Within r2SCAN+U, CaCrP2O7 [P-1] (remark: the crystal is unstable) is found to have an exothermicity of the reaction with ice of 0.57 eV per molecule.
AlAgSe$_{2}$ [P2$_{1}$3] was studied in r2SCAN+rVV10, where its lowest zone-center optical phonon frequency equals 13 cm⁻¹ and its ω$_{max}$(Γ) without LO-TO splitting equals 436 cm⁻¹.
the Sn$_{2}$Mg$_{6}$NH(111) surface [Fm$\bar{3}$m] was studied in r2SCAN, where its valence band maximum below the vacuum level equals 3.70 eV.
Within r2SCAN, MoNb$_{7}$C$_{8}$ [Fm$\bar{3}$m] is found to have a computed energy band gap of 0.00 eV.
Within Boltzmann equation in r2SCAN+U, Mo$_{3}$MgSrO$_{8}$ [P6$_{3}$mc] (temperature: 300) is found to have an orientation-averaged phonon thermal conductivity at room temperature from r²SCAN+U Boltzmann transport calculations of 8.74 W/mK, a lattice thermal conductivity along the least conductive direction at room temperature (r2SCAN+U) of 3.51 W/mK, a maximum-to-minimum directional phonon thermal conductivity ratio at room temperature from r²SCAN+U of 3.2, a mean relative phonon linewidth at room temperature (r2SCAN+U) of 1.7 % and a wave-like tunneling fraction of the lattice thermal conductivity at room temperature from the Boltzmann transport equation with r2SCAN+U of 4.00 %.
The (110) surface of LuGa3 [Pm-3m] was studied in PBEsol, where its surface energy γ equals 1.25 J/m².
MgSiAs$_{2}$ [Pna2$_{1}$] was studied in r2SCANh (remark: without LO-TO splitting), where its maximum zone-center phonon frequency (no LO-TO splitting) equals 414 cm⁻¹.
Within r2SCAN+rVV10, Ag$_{4}$Sr$_{3}$Ba$_{3}$Te$_{14}$ [P$\bar{3}$] is found to have a mean atomic volume of 33.4 Å³/atom.
Within r2SCAN, TiNi3 [P63/mmc] is found to have a shear elastic modulus of 94 GPa and a Young's modulus E of 246 GPa.
Within r2SCAN+rVV10, the Ti$_{2}$GeO$_{6}$(100) surface [I4$_{1}$/amd] is found to have a surface energy γ of 1.05 J/m².
Mn$_{3}$Ni$_{2}$Mg$_{3}$O$_{8}$ [R$\bar{3}$m] was studied in r2SCAN+U, where its mean atomic volume equals 9.9 Å³/atom.
Within PBEsol, BeIr$_{2}$Ru$_{2}$Si$_{2}$ [Pnma] is found to have a ΔE$_{f}$ of -0.57 eV/atom.